DFT results

the study of doping limits (r2SCAN, against HSE06's band edges) predicts that Ca₂AuO₂Cl [R3̄m] has a Fermi-level limit for hole doping, measured upward from the top of the valence band of -0.39 eV and an upper limit of the Fermi level under n-type doping, measured down from the CBM of 1.39 eV.
the study of doping limits (r2SCAN, against HSE06's band edges) predicts that Ag₂ZnGeSe₄ [I4̄2m] has a Fermi-level limit for hole doping, measured upward from the top of the valence band of -0.10 eV and an upper limit of the Fermi level under n-type doping, measured down from the CBM of 0.07 eV.